Relaxed structures from a DFT study of these cases:
- a 2-atom In cluster on bare RuO2(110)
- a single In adatom on bare RuO2(110)
- a 3-atom In cluster on bare RuO2(110)
- a 4-atom In cluster on bare RuO2(110)
- a 5-atom In cluster on bare RuO2(110)
- a 6-atom In cluster on bare RuO2(110)

They can include metastable forms and reference structures, such as a clean host or a free molecule. Learned potentials proposed many of the starting structures, and made any amorphous part.

A slab (In5O72Ru36, net moment 8.3 μB), relaxed in r2SCAN+rVV10 with the first 36 atoms held:
113
Lattice="11.253 0 0 -4.1649 10.4539 0 0 0 27.3" pbc="T T F"
O 0 0 2
O 8.684 1.742 2
O 6.114 3.484 2
O 3.544 5.227 2
O 0.975 6.969 2
O -1.595 8.711 2
O 2.367 0.725 3.229
Ru 4.342 0.871 3.229
Ru 9.968 0.871 3.229
O 6.316 1.017 3.229
O -0.202 2.467 3.229
Ru 1.772 2.613 3.229
Ru 7.399 2.613 3.229
O 3.747 2.759 3.229
O 8.481 4.21 3.229
Ru -0.797 4.356 3.229
Ru 4.829 4.356 3.229
O 1.177 4.502 3.229
O 5.912 5.952 3.229
Ru 2.259 6.098 3.229
Ru 7.886 6.098 3.229
O -1.393 6.244 3.229
O 3.342 7.694 3.229
Ru -0.31 7.84 3.229
Ru 5.316 7.84 3.229
O 7.291 7.986 3.229
O 0.772 9.437 3.229
Ru -2.88 9.582 3.229
Ru 2.747 9.582 3.229
O 4.721 9.728 3.229
O 0 0 4.457
O 8.684 1.742 4.457
O 6.114 3.484 4.457
O 3.544 5.227 4.457
O 0.975 6.969 4.457
O -1.595 8.711 4.457
O 4.328 0.867 5.104
O 1.763 2.607 5.107
O -0.797 4.357 5.104
O 7.888 6.094 5.106
O 5.317 7.834 5.103
O 2.742 9.573 5.102
Ru 3.039 1.74 6.335
Ru 0.479 3.481 6.347
Ru -2.076 5.228 6.34
Ru 6.612 6.969 6.333
Ru 4.029 8.701 6.328
Ru 1.456 10.452 6.328
O 1.966 0.142 6.401
O 6.701 1.594 6.371
Ru 8.677 1.739 6.399
O -0.606 1.887 6.386
O 4.132 3.329 6.366
Ru 6.107 3.485 6.401
O 8.087 3.631 6.389
O 1.576 5.072 6.399
Ru 3.552 5.213 6.425
O 5.524 5.372 6.377
O -0.996 6.821 6.385
Ru 0.977 6.961 6.428
O 2.955 7.101 6.402
O 7.683 8.567 6.385
Ru -1.595 8.707 6.417
O 0.38 8.852 6.393
O 5.107 10.302 6.372
Ru 7.08 10.453 6.418
O 4.339 0.871 7.566
O 1.743 2.623 7.581
O -0.785 4.367 7.572
O 7.902 6.11 7.571
O 5.322 7.836 7.565
O 2.745 9.577 7.56
O 8.656 1.71 8.322
O 6.068 3.474 8.315
O -1.6 8.688 8.349
O 3.593 5.154 8.381
O 0.978 6.934 8.353
O 7.056 10.439 8.35
Ru 4.346 0.839 9.421
Ru 5.3 7.818 9.423
Ru 2.732 9.542 9.416
Ru 1.857 2.581 9.491
Ru 7.332 2.557 9.538
Ru -0.802 4.313 9.47
Ru 7.88 6.076 9.458
O 2.385 0.699 9.601
Ru 9.908 0.834 9.586
O 6.295 0.958 9.567
O -0.203 2.435 9.576
O 8.467 4.182 9.601
O 5.935 5.96 9.636
Ru 2.317 6.067 9.602
O -1.389 6.21 9.62
O 3.35 7.674 9.552
Ru -0.308 7.821 9.601
O 7.277 7.991 9.611
O 0.771 9.413 9.585
Ru -2.871 9.597 9.582
O 4.687 9.693 9.627
O 3.791 2.708 9.735
Ru 4.885 4.331 9.716
O 1.197 4.458 9.673
O 3.597 5.204 10.789
O 8.627 1.799 10.863
O 1.014 6.96 10.894
O -1.613 8.697 10.878
O -4.16 10.451 10.902
O 6.246 3.495 10.965
In 0.369 1.851 11.848
In 8.178 3.635 12.024
In 0.268 5.374 11.955
In 8.184 7.634 11.995
In -0.801 3.626 14.045

A slab (In5O72Ru36, net moment 4.5 μB), relaxed in RPBE with the first 36 atoms held:
113
Lattice="11.253 0 0 -4.1649 10.4539 0 0 0 27.3" pbc="T T F"
O 0 0 2
O 8.684 1.742 2
O 6.114 3.484 2
O 3.544 5.227 2
O 0.975 6.969 2
O -1.595 8.711 2
O 2.367 0.725 3.229
Ru 4.342 0.871 3.229
Ru 9.968 0.871 3.229
O 6.316 1.017 3.229
O -0.202 2.467 3.229
Ru 1.772 2.613 3.229
Ru 7.399 2.613 3.229
O 3.747 2.759 3.229
O 8.481 4.21 3.229
Ru -0.797 4.356 3.229
Ru 4.829 4.356 3.229
O 1.177 4.502 3.229
O 5.912 5.952 3.229
Ru 2.259 6.098 3.229
Ru 7.886 6.098 3.229
O -1.393 6.244 3.229
O 3.342 7.694 3.229
Ru -0.31 7.84 3.229
Ru 5.316 7.84 3.229
O 7.291 7.986 3.229
O 0.772 9.437 3.229
Ru -2.88 9.582 3.229
Ru 2.747 9.582 3.229
O 4.721 9.728 3.229
O 0 0 4.457
O 8.684 1.742 4.457
O 6.114 3.484 4.457
O 3.544 5.227 4.457
O 0.975 6.969 4.457
O -1.595 8.711 4.457
O 4.333 0.861 5.145
O 1.756 2.602 5.148
O -0.794 4.354 5.146
O 7.892 6.104 5.144
O 5.317 7.845 5.146
O 2.746 9.572 5.148
O 6.705 1.6 6.426
Ru 3.037 1.739 6.391
O 4.131 3.334 6.414
Ru 0.484 3.483 6.416
Ru 6.103 3.489 6.428
O 8.085 3.629 6.439
Ru -2.071 5.226 6.394
O 5.518 5.374 6.419
O -0.988 6.825 6.449
Ru 6.606 6.975 6.389
Ru 4.032 8.706 6.401
Ru 1.46 10.45 6.389
Ru 11.243 0.004 6.484
O 1.961 0.139 6.461
Ru 8.672 1.746 6.48
O -0.612 1.887 6.462
O 1.583 5.08 6.462
Ru 3.555 5.214 6.484
Ru 0.982 6.96 6.49
O 2.953 7.096 6.471
O 7.685 8.576 6.452
Ru -1.594 8.708 6.476
O 0.381 8.844 6.459
O 5.109 10.316 6.452
O 4.338 0.867 7.645
O 7.898 6.106 7.641
O 1.756 2.63 7.661
O -0.784 4.369 7.666
O 5.32 7.835 7.662
O 2.75 9.583 7.656
O 6.088 3.489 8.367
O -1.594 8.692 8.447
O 11.224 0.006 8.465
O 8.647 1.736 8.465
O 3.601 5.164 8.477
O 0.991 6.927 8.471
Ru 4.359 0.834 9.538
Ru 7.884 6.106 9.536
Ru 1.846 2.59 9.643
Ru -0.81 4.33 9.633
Ru 5.311 7.818 9.568
Ru 2.745 9.562 9.559
O 2.392 0.706 9.691
Ru 9.911 0.86 9.735
O 6.3 0.977 9.706
Ru 7.293 2.647 9.713
O 8.468 4.23 9.733
Ru 2.318 6.04 9.747
O -1.4 6.235 9.744
O 3.351 7.69 9.711
Ru -0.306 7.828 9.74
O 0.787 9.41 9.704
Ru -2.864 9.59 9.703
O 4.707 9.692 9.737
O -0.2 2.455 9.754
O 3.779 2.688 9.838
Ru 4.949 4.28 9.833
O 1.184 4.453 9.783
O 5.957 5.96 9.764
O 7.275 7.992 9.757
O 3.629 5.178 10.859
O 8.576 1.795 10.983
O -1.607 8.722 11.031
O 0.054 0.015 11.133
O 0.989 6.929 11.068
O 6.207 3.437 11.248
In 0.554 1.963 12.088
In -0.064 5.55 12.262
In 8.03 3.343 12.549
In -3.153 8.679 12.652
In -0.748 3.588 14.531

A slab (In6O72Ru36, net moment 2.2 μB), relaxed in PBEsol with the first 36 atoms held:
114
Lattice="11.253 0 0 -4.1649 10.4539 0 0 0 27.3" pbc="T T F"
O 0 0 2
O 8.684 1.742 2
O 6.114 3.484 2
O 3.544 5.227 2
O 0.975 6.969 2
O -1.595 8.711 2
O 2.367 0.725 3.229
Ru 4.342 0.871 3.229
Ru 9.968 0.871 3.229
O 6.316 1.017 3.229
O -0.202 2.467 3.229
Ru 1.772 2.613 3.229
Ru 7.399 2.613 3.229
O 3.747 2.759 3.229
O 8.481 4.21 3.229
Ru -0.797 4.356 3.229
Ru 4.829 4.356 3.229
O 1.177 4.502 3.229
O 5.912 5.952 3.229
Ru 2.259 6.098 3.229
Ru 7.886 6.098 3.229
O -1.393 6.244 3.229
O 3.342 7.694 3.229
Ru -0.31 7.84 3.229
Ru 5.316 7.84 3.229
O 7.291 7.986 3.229
O 0.772 9.437 3.229
Ru -2.88 9.582 3.229
Ru 2.747 9.582 3.229
O 4.721 9.728 3.229
O 0 0 4.457
O 8.684 1.742 4.457
O 6.114 3.484 4.457
O 3.544 5.227 4.457
O 0.975 6.969 4.457
O -1.595 8.711 4.457
O 4.344 0.88 5.115
O 1.773 2.604 5.113
O -0.8 4.351 5.111
O 7.877 6.095 5.114
O 5.325 7.846 5.115
O 2.749 9.586 5.113
Ru 5.625 0.006 6.33
Ru 3.057 1.743 6.336
Ru 0.492 3.476 6.323
Ru 9.161 5.228 6.323
Ru 6.602 6.97 6.336
Ru 4.038 8.712 6.33
O 1.978 0.134 6.378
O 6.713 1.609 6.372
Ru 8.684 1.742 6.377
O -0.597 1.875 6.366
O 4.139 3.352 6.377
Ru 6.107 3.49 6.388
O 8.077 3.624 6.366
O 1.573 5.087 6.37
Ru 3.538 5.231 6.396
O 5.507 5.371 6.378
O -0.995 6.828 6.369
Ru 0.976 6.971 6.382
O 2.945 7.11 6.369
O 7.696 8.57 6.377
Ru -1.588 8.707 6.396
O 0.376 8.852 6.369
O 5.125 10.316 6.372
Ru -4.156 10.449 6.388
O -0.794 4.36 7.519
O 2.737 9.568 7.524
O 4.352 0.881 7.553
O 1.77 2.617 7.556
O 7.89 6.097 7.556
O 5.322 7.854 7.553
O 8.69 1.751 8.3
O 6.09 3.511 8.31
O 3.526 5.239 8.337
O 0.982 6.98 8.301
O -1.577 8.7 8.337
O -4.131 10.442 8.31
Ru -0.78 4.381 9.39
Ru 2.761 9.603 9.44
Ru 4.316 0.875 9.486
Ru 9.986 0.88 9.496
O -0.198 2.501 9.53
Ru 1.805 2.64 9.489
Ru 7.401 2.633 9.496
O 8.511 4.226 9.53
Ru 7.898 6.138 9.489
Ru 5.33 7.817 9.486
O 2.384 0.751 9.6
O 6.324 1.019 9.55
O 3.74 2.764 9.602
Ru 4.809 4.387 9.578
O 1.158 4.502 9.581
O 5.929 5.977 9.6
Ru 2.234 6.122 9.596
O -1.385 6.226 9.581
O 3.363 7.718 9.576
Ru -0.278 7.825 9.596
O 7.297 7.982 9.602
O 0.786 9.465 9.575
Ru -2.843 9.575 9.578
O 4.72 9.736 9.55
O 8.692 1.754 10.694
O 3.529 5.257 10.657
O -1.561 8.708 10.657
O 6.102 3.509 10.884
O 0.997 7.002 10.926
O -4.137 10.452 10.883
In 5.639 1.563 11.909
In 0.483 1.939 11.908
In 7.736 4.651 11.908
In 5.48 9.301 11.909
In 2.05 8.554 11.953
In 8.687 1.746 12.849

A slab (In6O72Ru36, net moment 2.1 μB), relaxed in PBEsol with the first 36 atoms held:
114
Lattice="11.253 0 0 -4.1649 10.4539 0 0 0 27.3" pbc="T T F"
O 0 0 2
O 8.684 1.742 2
O 6.114 3.484 2
O 3.544 5.227 2
O 0.975 6.969 2
O -1.595 8.711 2
O 2.367 0.725 3.229
Ru 4.342 0.871 3.229
Ru 9.968 0.871 3.229
O 6.316 1.017 3.229
O -0.202 2.467 3.229
Ru 1.772 2.613 3.229
Ru 7.399 2.613 3.229
O 3.747 2.759 3.229
O 8.481 4.21 3.229
Ru -0.797 4.356 3.229
Ru 4.829 4.356 3.229
O 1.177 4.502 3.229
O 5.912 5.952 3.229
Ru 2.259 6.098 3.229
Ru 7.886 6.098 3.229
O -1.393 6.244 3.229
O 3.342 7.694 3.229
Ru -0.31 7.84 3.229
Ru 5.316 7.84 3.229
O 7.291 7.986 3.229
O 0.772 9.437 3.229
Ru -2.88 9.582 3.229
Ru 2.747 9.582 3.229
O 4.721 9.728 3.229
O 0 0 4.457
O 8.684 1.742 4.457
O 6.114 3.484 4.457
O 3.544 5.227 4.457
O 0.975 6.969 4.457
O -1.595 8.711 4.457
O 4.352 0.874 5.115
O 1.776 2.621 5.11
O -0.796 4.37 5.115
O 7.887 6.088 5.115
O 5.311 7.833 5.11
O 2.735 9.575 5.114
Ru 5.628 -0.001 6.339
Ru 3.067 1.742 6.323
Ru 0.484 3.498 6.323
Ru -2.083 5.228 6.342
Ru 6.605 6.96 6.325
Ru 4.018 8.707 6.324
Ru 11.243 0.005 6.369
O 1.966 0.144 6.37
O 6.725 1.597 6.384
Ru 8.693 1.736 6.401
O -0.599 1.89 6.359
O 4.155 3.344 6.369
Ru 6.126 3.476 6.391
O 8.094 3.616 6.384
O 1.572 5.097 6.373
Ru 3.546 5.225 6.376
O 5.519 5.356 6.371
O -1.005 6.839 6.384
Ru 0.964 6.976 6.396
O 2.935 7.105 6.374
O 7.683 8.573 6.369
Ru -1.605 8.719 6.399
O 0.364 8.857 6.381
O 5.11 10.311 6.359
O 1.772 2.613 7.519
O 5.317 7.841 7.52
O 4.343 0.878 7.554
O -0.791 4.36 7.56
O 7.879 6.097 7.559
O 2.744 9.573 7.559
O 11.224 0.014 8.273
O 8.725 1.714 8.348
O 6.156 3.457 8.318
O 3.551 5.221 8.296
O 0.939 6.989 8.325
O -1.612 8.726 8.343
Ru 1.766 2.598 9.39
Ru 5.321 7.848 9.396
O 2.376 0.751 9.545
Ru 4.345 0.837 9.488
O 3.729 2.751 9.531
Ru -0.818 4.333 9.496
Ru 4.841 4.346 9.497
O 1.185 4.479 9.535
O 5.911 5.97 9.547
Ru 2.26 6.095 9.493
Ru 7.92 6.1 9.496
O 3.36 7.693 9.534
Ru -2.929 9.642 9.545
Ru 2.743 9.608 9.497
Ru 10.029 0.817 9.643
O 6.317 0.996 9.608
O -0.165 2.47 9.603
Ru 7.447 2.581 9.581
O 8.502 4.213 9.607
O -1.4 6.231 9.601
Ru -0.352 7.858 9.574
O 7.271 7.981 9.569
O 0.763 9.443 9.607
O 4.715 9.686 9.602
O 8.72 1.701 10.655
O 3.546 5.218 10.691
O -1.677 8.734 10.741
O 6.15 3.467 10.877
O 0.959 6.981 10.864
O -4.142 10.417 10.937
In 4.519 2.328 11.903
In 0.495 5.057 11.91
In 6.584 5.424 11.906
In 2.58 8.132 11.901
In -3.406 8.728 12.317
In 3.573 5.256 12.846

A slab (In6O72Ru36, net moment 2 μB), relaxed in PBEsol with the first 36 atoms held:
114
Lattice="11.253 0 0 -4.1649 10.4539 0 0 0 27.3" pbc="T T F"
O 0 0 2
O 8.684 1.742 2
O 6.114 3.484 2
O 3.544 5.227 2
O 0.975 6.969 2
O -1.595 8.711 2
O 2.367 0.725 3.229
Ru 4.342 0.871 3.229
Ru 9.968 0.871 3.229
O 6.316 1.017 3.229
O -0.202 2.467 3.229
Ru 1.772 2.613 3.229
Ru 7.399 2.613 3.229
O 3.747 2.759 3.229
O 8.481 4.21 3.229
Ru -0.797 4.356 3.229
Ru 4.829 4.356 3.229
O 1.177 4.502 3.229
O 5.912 5.952 3.229
Ru 2.259 6.098 3.229
Ru 7.886 6.098 3.229
O -1.393 6.244 3.229
O 3.342 7.694 3.229
Ru -0.31 7.84 3.229
Ru 5.316 7.84 3.229
O 7.291 7.986 3.229
O 0.772 9.437 3.229
Ru -2.88 9.582 3.229
Ru 2.747 9.582 3.229
O 4.721 9.728 3.229
O 0 0 4.457
O 8.684 1.742 4.457
O 6.114 3.484 4.457
O 3.544 5.227 4.457
O 0.975 6.969 4.457
O -1.595 8.711 4.457
O 4.337 0.872 5.11
O 1.767 2.606 5.112
O -0.796 4.356 5.113
O 7.881 6.094 5.114
O 5.324 7.845 5.113
O 2.75 9.584 5.109
Ru 3.048 1.74 6.328
Ru 0.487 3.478 6.332
Ru 9.168 5.228 6.332
Ru 6.603 6.967 6.333
Ru 4.041 8.716 6.325
Ru 1.459 10.452 6.318
O 1.97 0.133 6.378
O 6.708 1.607 6.376
Ru 8.678 1.746 6.394
O -0.605 1.879 6.389
O 4.136 3.348 6.382
Ru 6.107 3.489 6.389
O 8.079 3.626 6.38
O 1.579 5.082 6.368
Ru 3.542 5.229 6.397
O 5.509 5.37 6.382
O -0.99 6.828 6.373
Ru 0.982 6.962 6.379
O 2.95 7.109 6.373
O 7.692 8.571 6.381
Ru -1.591 8.706 6.387
O 0.379 8.843 6.371
O 5.122 10.321 6.382
Ru -4.163 10.452 6.397
O 4.338 0.862 7.534
O -0.777 4.376 7.532
O 5.323 7.861 7.548
O 2.751 9.585 7.528
O 1.763 2.605 7.552
O 7.885 6.094 7.552
O 8.657 1.753 8.33
O 6.089 3.505 8.308
O 3.534 5.236 8.345
O 0.999 6.944 8.293
O -1.59 8.697 8.316
O -4.147 10.452 8.329
Ru 4.342 0.881 9.413
Ru 2.749 9.596 9.402
O 2.392 0.729 9.543
Ru 9.968 0.898 9.515
Ru 1.816 2.635 9.489
Ru -0.821 4.343 9.451
Ru 7.879 6.135 9.487
Ru -0.307 7.793 9.51
Ru 5.323 7.827 9.464
O 0.789 9.429 9.543
Ru -2.841 9.575 9.549
O 4.712 9.742 9.537
O 6.295 1.004 9.55
O -0.193 2.487 9.568
Ru 7.347 2.617 9.55
O 3.759 2.74 9.594
O 8.481 4.209 9.574
Ru 4.825 4.364 9.598
O 1.172 4.497 9.62
O 5.907 5.982 9.588
Ru 2.278 6.131 9.593
O -1.418 6.227 9.551
O 3.362 7.74 9.57
O 7.295 7.995 9.595
O 3.545 5.245 10.673
O 8.653 1.739 10.77
O -1.535 8.698 10.761
O 0.05 0.012 10.861
O 6.124 3.552 10.865
O 0.958 7.023 10.948
In 0.758 1.827 11.894
In 7.533 4.8 11.902
In 0.036 5.334 11.914
In 5.479 9.432 11.928
In 0.257 9.182 12.025
In 9.151 2.398 12.751

A slab (In6O72Ru36, net moment 3.4 μB), relaxed in PBEsol with the first 36 atoms held:
114
Lattice="11.253 0 0 -4.1649 10.4539 0 0 0 27.3" pbc="T T F"
O 0 0 2
O 8.684 1.742 2
O 6.114 3.484 2
O 3.544 5.227 2
O 0.975 6.969 2
O -1.595 8.711 2
O 2.367 0.725 3.229
Ru 4.342 0.871 3.229
Ru 9.968 0.871 3.229
O 6.316 1.017 3.229
O -0.202 2.467 3.229
Ru 1.772 2.613 3.229
Ru 7.399 2.613 3.229
O 3.747 2.759 3.229
O 8.481 4.21 3.229
Ru -0.797 4.356 3.229
Ru 4.829 4.356 3.229
O 1.177 4.502 3.229
O 5.912 5.952 3.229
Ru 2.259 6.098 3.229
Ru 7.886 6.098 3.229
O -1.393 6.244 3.229
O 3.342 7.694 3.229
Ru -0.31 7.84 3.229
Ru 5.316 7.84 3.229
O 7.291 7.986 3.229
O 0.772 9.437 3.229
Ru -2.88 9.582 3.229
Ru 2.747 9.582 3.229
O 4.721 9.728 3.229
O 0 0 4.457
O 8.684 1.742 4.457
O 6.114 3.484 4.457
O 3.544 5.227 4.457
O 0.975 6.969 4.457
O -1.595 8.711 4.457
O 4.344 0.88 5.114
O 1.773 2.605 5.113
O -0.8 4.351 5.11
O 7.878 6.096 5.113
O 5.324 7.846 5.114
O 2.751 9.588 5.112
Ru 5.626 0.006 6.329
Ru 3.058 1.743 6.335
Ru 0.492 3.476 6.322
Ru 9.161 5.228 6.322
Ru 6.602 6.97 6.335
Ru 4.038 8.713 6.329
O 1.978 0.134 6.378
O 6.713 1.61 6.373
Ru 8.684 1.743 6.379
O -0.596 1.875 6.366
O 4.139 3.352 6.377
Ru 6.106 3.491 6.39
O 8.077 3.624 6.366
O 1.573 5.088 6.368
Ru 3.538 5.232 6.397
O 5.506 5.371 6.378
O -0.995 6.828 6.369
Ru 0.976 6.971 6.383
O 2.946 7.11 6.368
O 7.697 8.57 6.377
Ru -1.588 8.707 6.397
O 0.376 8.852 6.368
O 5.125 10.316 6.373
Ru -4.156 10.449 6.39
O -0.795 4.359 7.518
O 2.737 9.568 7.524
O 4.352 0.881 7.552
O 1.77 2.616 7.554
O 7.889 6.096 7.554
O 5.322 7.854 7.552
O 8.69 1.751 8.3
O 6.089 3.513 8.311
O 3.524 5.243 8.338
O 0.981 6.978 8.298
O -1.573 8.699 8.338
O -4.129 10.441 8.311
Ru -0.78 4.381 9.39
Ru 2.761 9.604 9.438
Ru 4.317 0.876 9.484
Ru 9.986 0.881 9.496
O 6.324 1.019 9.548
O -0.198 2.502 9.527
Ru 1.805 2.64 9.487
Ru 7.401 2.634 9.496
O 8.512 4.226 9.527
Ru 7.899 6.138 9.487
Ru 5.331 7.819 9.484
O 4.72 9.736 9.548
O 2.385 0.752 9.594
O 3.74 2.765 9.596
Ru 4.806 4.391 9.577
O 1.158 4.503 9.576
O 5.93 5.978 9.593
Ru 2.231 6.125 9.597
O -1.384 6.226 9.577
O 3.365 7.719 9.575
Ru -0.274 7.824 9.597
O 7.299 7.982 9.596
O 0.787 9.467 9.575
Ru -2.839 9.574 9.577
O 8.691 1.753 10.693
O 3.525 5.259 10.655
O -1.558 8.706 10.655
O 6.1 3.512 10.88
O 0.998 7.003 10.936
O -4.134 10.451 10.88
In 5.639 1.568 11.908
In 0.486 1.936 11.905
In 7.732 4.653 11.906
In 5.485 9.303 11.909
In 2.052 8.556 11.955
In 8.691 1.753 12.847

A slab (In6O72Ru36, net moment 3.5 μB), relaxed in PBEsol with the first 36 atoms held:
114
Lattice="11.253 0 0 -4.1649 10.4539 0 0 0 27.3" pbc="T T F"
O 0 0 2
O 8.684 1.742 2
O 6.114 3.484 2
O 3.544 5.227 2
O 0.975 6.969 2
O -1.595 8.711 2
O 2.367 0.725 3.229
Ru 4.342 0.871 3.229
Ru 9.968 0.871 3.229
O 6.316 1.017 3.229
O -0.202 2.467 3.229
Ru 1.772 2.613 3.229
Ru 7.399 2.613 3.229
O 3.747 2.759 3.229
O 8.481 4.21 3.229
Ru -0.797 4.356 3.229
Ru 4.829 4.356 3.229
O 1.177 4.502 3.229
O 5.912 5.952 3.229
Ru 2.259 6.098 3.229
Ru 7.886 6.098 3.229
O -1.393 6.244 3.229
O 3.342 7.694 3.229
Ru -0.31 7.84 3.229
Ru 5.316 7.84 3.229
O 7.291 7.986 3.229
O 0.772 9.437 3.229
Ru -2.88 9.582 3.229
Ru 2.747 9.582 3.229
O 4.721 9.728 3.229
O 0 0 4.457
O 8.684 1.742 4.457
O 6.114 3.484 4.457
O 3.544 5.227 4.457
O 0.975 6.969 4.457
O -1.595 8.711 4.457
O 4.335 0.87 5.115
O 1.771 2.613 5.117
O -0.795 4.35 5.115
O 7.878 6.077 5.109
O 5.304 7.821 5.107
O 2.732 9.566 5.108
Ru 3.058 1.748 6.343
Ru 0.49 3.486 6.345
Ru 9.173 5.216 6.327
Ru 6.591 6.949 6.316
O 7.675 8.56 6.346
Ru 4.021 8.696 6.314
O 5.113 10.299 6.347
Ru 1.45 10.45 6.324
O 1.966 0.141 6.381
O 6.721 1.588 6.365
Ru 8.692 1.724 6.405
O -0.597 1.877 6.381
O 4.148 3.341 6.372
Ru 6.12 3.466 6.396
O 8.09 3.602 6.394
O 1.567 5.09 6.372
Ru 3.536 5.219 6.397
O 5.507 5.344 6.387
O -1.01 6.831 6.377
Ru 0.958 6.967 6.405
O 2.928 7.096 6.389
Ru -1.617 8.712 6.404
O 0.352 8.848 6.399
Ru 7.085 10.448 6.356
O 4.343 0.869 7.544
O -0.803 4.348 7.549
O 7.861 6.07 7.529
O 5.295 7.803 7.53
O 2.733 9.556 7.528
O 1.781 2.629 7.562
O 7.058 10.412 8.239
O 6.115 3.401 8.32
O 3.497 5.181 8.324
O 0.916 6.939 8.337
O -1.673 8.688 8.347
O 8.685 1.668 8.35
Ru 7.844 6.045 9.409
Ru 5.258 7.783 9.408
Ru 2.719 9.51 9.397
Ru 4.308 0.758 9.486
Ru 1.716 2.532 9.511
O 3.707 2.655 9.527
Ru 4.773 4.242 9.488
Ru -0.871 4.29 9.486
O 5.86 5.874 9.523
O -1.474 6.2 9.548
O 4.676 9.626 9.546
O 2.327 0.678 9.626
Ru 9.99 0.734 9.554
O 6.308 0.922 9.555
O -0.229 2.414 9.629
Ru 7.406 2.529 9.562
O 8.435 4.167 9.569
O 1.119 4.448 9.553
Ru 2.198 6.054 9.555
O 3.297 7.637 9.555
Ru -0.39 7.809 9.56
O 7.201 7.897 9.554
O 0.754 9.369 9.564
Ru -3.025 9.549 9.554
O 8.728 1.65 10.737
O -1.704 8.711 10.732
O 3.513 5.124 10.826
O 0.871 6.91 10.807
O 6.08 3.403 10.858
O 7.082 10.449 11.001
In 4.839 1.946 11.888
In 0.075 5.278 11.897
In 5.611 5.494 11.991
In 2.455 3.628 12.067
In 10.417 1.913 12.245
In -2.103 10.346 12.26

A slab (In6O72Ru36, net moment 3 μB), relaxed in PBEsol with the first 36 atoms held:
114
Lattice="11.253 0 0 -4.1649 10.4539 0 0 0 27.3" pbc="T T F"
O 0 0 2
O 8.684 1.742 2
O 6.114 3.484 2
O 3.544 5.227 2
O 0.975 6.969 2
O -1.595 8.711 2
O 2.367 0.725 3.229
Ru 4.342 0.871 3.229
Ru 9.968 0.871 3.229
O 6.316 1.017 3.229
O -0.202 2.467 3.229
Ru 1.772 2.613 3.229
Ru 7.399 2.613 3.229
O 3.747 2.759 3.229
O 8.481 4.21 3.229
Ru -0.797 4.356 3.229
Ru 4.829 4.356 3.229
O 1.177 4.502 3.229
O 5.912 5.952 3.229
Ru 2.259 6.098 3.229
Ru 7.886 6.098 3.229
O -1.393 6.244 3.229
O 3.342 7.694 3.229
Ru -0.31 7.84 3.229
Ru 5.316 7.84 3.229
O 7.291 7.986 3.229
O 0.772 9.437 3.229
Ru -2.88 9.582 3.229
Ru 2.747 9.582 3.229
O 4.721 9.728 3.229
O 0 0 4.457
O 8.684 1.742 4.457
O 6.114 3.484 4.457
O 3.544 5.227 4.457
O 0.975 6.969 4.457
O -1.595 8.711 4.457
O 4.348 0.884 5.109
O 1.78 2.622 5.111
O -0.783 4.372 5.11
O 7.901 6.114 5.109
O 5.326 7.858 5.109
O 2.758 9.607 5.111
Ru 5.633 0.016 6.331
Ru 3.061 1.746 6.329
Ru 0.497 3.493 6.328
Ru -2.064 5.242 6.321
O 5.522 5.383 6.349
Ru 6.613 6.986 6.316
Ru 4.036 8.736 6.319
Ru 0.008 0.016 6.408
O 1.976 0.145 6.37
O 6.715 1.626 6.389
Ru 8.687 1.76 6.396
O -0.598 1.894 6.37
O 4.152 3.356 6.385
Ru 6.121 3.504 6.392
O 8.095 3.641 6.36
O 1.587 5.098 6.38
Ru 3.551 5.24 6.371
O -0.974 6.844 6.398
Ru 0.994 6.98 6.41
O 2.956 7.127 6.353
O 7.701 8.591 6.394
Ru -1.581 8.723 6.402
O 0.389 8.859 6.373
O 5.126 10.336 6.392
O 4.338 0.858 7.538
O 1.756 2.592 7.533
O -0.767 4.38 7.537
O 7.897 6.112 7.531
O 5.328 7.859 7.53
O 2.743 9.607 7.538
O 0.025 0.058 8.344
O 8.696 1.798 8.32
O 6.166 3.559 8.321
O 3.575 5.285 8.268
O -1.547 8.75 8.329
O 1.046 6.999 8.356
Ru 7.914 6.162 9.403
Ru 5.371 7.894 9.4
Ru 4.394 0.919 9.468
O 6.351 1.044 9.534
Ru 1.799 2.671 9.456
O 3.773 2.805 9.528
Ru -0.815 4.405 9.453
Ru 4.866 4.466 9.501
O 5.965 6.039 9.539
O -1.384 6.289 9.534
O 7.329 8.032 9.522
Ru 2.815 9.567 9.472
O 4.766 9.754 9.541
O 2.412 0.775 9.567
Ru 9.965 0.924 9.56
O -0.205 2.539 9.587
Ru 7.425 2.69 9.555
O 8.503 4.29 9.586
O 1.203 4.53 9.552
Ru 2.356 6.12 9.575
O 3.421 7.734 9.62
Ru -0.266 7.861 9.558
O 0.843 9.466 9.602
Ru -2.842 9.631 9.554
O 6.06 3.521 10.724
O 0.025 0.07 10.775
O 1.013 6.946 10.777
O -1.545 8.749 10.842
O 8.654 1.741 10.85
O 3.578 5.151 10.899
In 7.093 0.623 11.815
In 4.03 3.254 11.928
In 0.513 5.129 11.874
In -0.485 10.164 11.932
In 0.9 1.642 11.957
In 5.038 1.301 13.962
